Simulation summary

KCu2TaS4 [Ama2] | r2SCANh | formation energy -1.04 eV/atom